transition-state theory on rev-vdW-DF2//r2SCAN+rVV10 run on amorphous MoO₃ with an OH density of 4.1 nm⁻², as a model of native Mo oxide, reaction [C4H9S]* + MoO2Cl2 → Cl* + [C4H9S]MoO2Cl at a full inhibitor layer of butanethiol (bound by BuSH + OH* → C4H9S* + H2O; 4.1 per nm²), less one molecule per cell,, 1.46 nm² periodic slab, gas held at 10 Pa (remark: not checked against measurements; from a constrained structure, not a true saddle; one patch of a glass that a learned potential made; with estimated vibrations) finished: log10 of the rate constant from the adsorbed state in s⁻¹ at 400 °C = 4.0
transition-state theory on optB88-vdW//r2SCAN+rVV10 run on a-HfO₂ with an OH site density of 6.7 sites/nm², reaction Ru(PhEt)(Et-chd) → Ru(PhEt)* + Et-chd (Ru(PhEt)(Et-chd) = (1-ethyl-1,4-cyclohexadiene)(ethylbenzene)ruthenium), 1.19 nm² periodic slab, gas held at 10 Pa (remark: r2SCAN+rVV10 missed its lab check on sticking probabilities; a higher saddle may lie on the way; a lower path may exist; a structure isn't fully relaxed; crowded by its periodic images; one patch of a glass that a learned potential made; the saddle may be that of another motion; with estimated vibrations) finished: log10 of the rate constant from the adsorbed state in s⁻¹ at 250 °C = -11.8
transition-state theory on optB88-vdW//r2SCAN+rVV10 run on clean (110) facet of Mo, reaction Mo(PhEt)2 → Mo(PhEt)* + PhEt* (Mo(PhEt)2 = bis(ethylbenzene)molybdenum) at a full inhibitor layer of acetylacetone (enol) (bound by Hacac → C5H7O2* + ½ H2; 3.3 per nm²), less one molecule per cell,, 1.54 nm² periodic slab, gas held at 10 Pa (remark: not checked against measurements; from a constrained structure, not a true saddle; the top may be a constrained point on the way into the layer; with estimated vibrations) finished: log10 of the rate constant from the adsorbed state in s⁻¹ at 250 °C = -15.3
transition-state theory on optB88-vdW//r2SCAN+rVV10 run on bare Ru(0001), reaction [C6H13S]* + Hf(NMe2)4 → NMe2* + [C6H13S]Hf(NMe2)3 (Hf(NMe2)4 = tetrakis(dimethylamido)hafnium) at a full inhibitor layer of hexanethiol (bound by HexSH → C6H13S* + ½ H2; 5.7 per nm²), 1.57 nm² cell, gas at 10 Pa (remark: not checked against measurements; from a constrained structure, not a true saddle; with estimated vibrations) finished: log10 of the rate constant from the adsorbed state in s⁻¹ at 250 °C = -64.7
transition-state theory on HSE06-D3(BJ)//r2SCAN+rVV10 run on a-Si₃N₄ with an areal density of 4.3 per nm² for NH₂ and 4.3 per nm² for NH, reaction Mo(CO)6 → MoC6O6(NH2)* (in which the surface's Si-N bond parts, with what it took from the surface in brackets) at a full inhibitor layer of CF3COOH (bound by CF3COOH + NH2* → C2O2F3* + NH3; 3.4 per nm²), 1.16 nm² periodic slab, gas held at 10 Pa (remark: not checked against measurements; its edge-sharing tetrahedra may be unusually reactive; one patch of a glass that a learned potential made; the slab has a lower form; with estimated vibrations) finished: log10 of the rate constant from the adsorbed state in s⁻¹ at 250 °C = -9.8
transition-state theory on rev-vdW-DF2//r2SCAN+rVV10 run on clean (111) facet of Cu, reaction Ru(tmm)(CO)3 → Ru(tmm)(CO)2* + CO* (Ru(tmm)(CO)3 = tricarbonyl(trimethylenemethane)ruthenium) at a full inhibitor layer of butanethiol (bound by BuSH → C4H9S* + ½ H2; 6.1 per nm²), less one molecule per cell,, 1.48 nm² periodic slab, gas held at 10 Pa (remark: not checked against measurements; from a constrained structure, not a true saddle; the inhibitors move aside, over an unknown barrier; with estimated vibrations) finished: log10 of the rate constant from the adsorbed state in s⁻¹ at 250 °C = -15.7
transition-state theory on optB88-vdW//r2SCAN+rVV10 run on amorphous Al2O3 with 7.2 OH per nm², reaction MoCl5 → MoCl4* + Cl* at a full inhibitor layer of phenol (bound by phenol + OH* → C6H5O* + H2O; 3.6 per nm²), less one molecule per cell,, 1.11 nm² cell, gas at 10 Pa (remark: not checked against measurements; from a constrained structure, not a true saddle; one patch of a glass that a learned potential made; the slab has a lower form; with estimated vibrations) finished: log10 of the rate constant from the adsorbed state in s⁻¹ at 400 °C = 1.2
transition-state theory on optB88-vdW//r2SCAN+rVV10 run on clean (110) facet of W, reaction [CH3O3S]* + HfCl4 → Cl* + [CH3O3S]HfCl3* at a full inhibitor layer of methanesulfonic acid (bound by MeSO3H → CH3SO3* + ½ H2; 6.1 per nm²), 1.48 nm² periodic slab, gas held at 10 Pa (remark: not checked against measurements; with estimated vibrations) finished: log10 of the rate constant from the adsorbed state in s⁻¹ at 250 °C = -13.3
transition-state theory on optB88-vdW//r2SCAN+rVV10 run on Cu₂O(100) slab with 5.6 bridge-bonded OH per nm² (native Cu oxide model), reaction Hf(NEtMe)4 → Hf(NEtMe)3* + NEtMe* (with further changes of bonds; Hf(NEtMe)4 = tetrakis(ethylmethylamido)hafnium), 1.43 nm² periodic slab, gas held at 10 Pa (remark: r2SCAN+rVV10 missed its lab check on sticking probabilities; a higher saddle may lie on the way; an unconfirmed saddle; from a constrained structure, not a true saddle; with estimated vibrations) finished: log10 of the rate constant from the adsorbed state in s⁻¹ at 250 °C = 7.4
transition-state theory on optB88-vdW//r2SCAN+rVV10 run on amorphous Si₂N₂O (1.7 NH₂/nm², 3.4 OH/nm², 3.4 NH/nm²), reaction N-H* + Si2H6 → N-SiH2(SiH3)* + H2, 1.18 nm² periodic slab, gas held at 10 Pa (remark: r2SCAN+rVV10 missed its lab check on sticking probabilities; its edge-sharing tetrahedra may be unusually reactive; one patch of a glass that a learned potential made; the slab has a lower form; with estimated vibrations) finished: log10 of the rate constant from the adsorbed state in s⁻¹ at 250 °C = -3.5
transition-state theory on rev-vdW-DF2//r2SCAN+rVV10 run on amorphous SiO2 with 4.1 OH per nm², reaction MoF6 → MoF5* + F* at a full inhibitor layer of ethanol (bound by EtOH + OH* → C2H5O* + H2O; 3.4 per nm²), 1.45 nm² cell, gas at 10 Pa (remark: not checked against measurements; one patch of a glass that a learned potential made; the slab has a lower form; with estimated vibrations) finished: log10 of the rate constant from the adsorbed state in s⁻¹ at 400 °C = 4.8
transition-state theory on rev-vdW-DF2//r2SCAN+rVV10 run on bare TiN(100), reaction MoF6 → MoF6* (between the inhibitors) at a full inhibitor layer of aniline (bound by aniline → C6H6N* + ½ H2; 4.5 per nm²), 1.78 nm² cell, gas at 10 Pa (remark: not checked against measurements; from a constrained structure, not a true saddle; the adsorbed precursor is ionized, so this holds only at about one per cell; the top may be a constrained point on the way into the layer; with estimated vibrations) finished: log10 of the rate constant from the adsorbed state in s⁻¹ at 400 °C = -1.1
transition-state theory on optB88-vdW//r2SCAN+rVV10 run on amorphous TiO2 with 4.1 OH per nm², reaction O-[C5H13O2Si]* + HfCl4 → O-HfCl3* + [C5H13O2Si]Cl* at a full inhibitor layer of trimethoxy(propyl)silane (bound by Si(nPr)(OMe)3 + H* → SiC5H13O2* + CH4O; 2.0 per nm²), 1.46 nm² cell, gas at 10 Pa (remark: not checked against measurements; from a constrained structure, not a true saddle; one patch of a glass that a learned potential made; the top may be a constrained point on the way into the layer; with estimated vibrations) finished: log10 of the rate constant from the adsorbed state in s⁻¹ at 250 °C = 5.8
transition-state theory on rev-vdW-DF2//r2SCAN+rVV10 run on Si(110) covered by a monolayer of hydrogen (one atom bound to each uppermost Si), reaction AsH3 → AsH2* + H* (opening one of the surface's Si-Si bonds), 1.25 nm² periodic slab, gas held at 10 Pa (remark: this method missed its lab check on sticking probabilities; with estimated vibrations) finished: log10 of the rate constant from the adsorbed state in s⁻¹ at 250 °C = -8.4
transition-state theory on ωB97M-V//r2SCAN+rVV10 run on Si₀.₅Ge₀.₅(100)-(2×1) with the dangling bond of each dimer atom saturated by one H, reaction Si-H* + Si2H6 → Si-SiH2(SiH3)* + H2, 1.22 nm² periodic slab, gas held at 10 Pa (remark: r2SCAN+rVV10 missed its lab check on sticking probabilities; one random arrangement of the alloy; other bonds change too; with estimated vibrations) finished: log10 of the rate constant from the adsorbed state in s⁻¹ at 250 °C = -11.9
transition-state theory on optB88-vdW//r2SCAN+rVV10 run on amorphous WO3 with 4.1 OH per nm² (a model of tungsten's native oxide), reaction Ru(cymene)(chd) → C16H21Ru* + H* (by C-H scission; Ru(cymene)(chd) = (1,3-cyclohexadiene)(p-cymene)ruthenium), 1.46 nm² cell, gas at 10 Pa (remark: r2SCAN+rVV10 missed its lab check on sticking probabilities; a lower path may exist; an electron probably moves on adsorption; one patch of a glass that a learned potential made; the adsorbed molecule is an ion; with estimated vibrations) finished: log10 of the rate constant from the adsorbed state in s⁻¹ at 250 °C = -0.8